Calculated properties

1. wolframite-type MnMoO4 (P2/c): r²SCAN+U, for its lowest face surface energy 0.48 J/m², ionisation energy of the face 6.06 eV
2. Ag2InGaO4 (R-3m): r2SCAN net magnetic moment 0.00 μB/atom
3. CaAu4Ge2 (C2/m): r2SCAN volume 20.6 Å³/atom
4. AlSe (P-6m2): r²SCAN+rVV10 shear modulus 19 GPa, Young's modulus 46 GPa
5. YZr(100) slab (Pbcm): r2SCAN surface energy 0.77 J/m2
6. HgMoO4 (mercury(II) molybdate) (P2/c): HSE06 calculated least direct gap 3.23 eV
7. CaSiO3 (calcium metasilicate) (R-3m): HSE06 formation energy -2.88 eV/atom; vs experiment: CaSiO3 (pseudo-wollastonite): formation enthalpy -1628.4 kJ/mol (298 K)
8. MgPtAu2O4 (P2/m): HSE06 formation energy -0.92 eV/atom